[r2SCAN+rVV10] Ru4PbSi3 (R3): mean atomic volume = 14.5 Å3/atom
[PET-OMAD-S (machine-learned potential)] Zr5Al2C3 (R-3m): B_0 = 124 GPa
[GFN1-xTB (tight binding)] In3P2As (I-4m2), +1.6% biaxial strain in the (100) plane: energy relative to the unstrained structure = 4.230 meV atom⁻¹, half-trace of the in-plane stress tensor (compression negative) = 1.581 GPa
[PBE] InBi2FeO6 (R3): mean atomic volume = 14.2 Å3/atom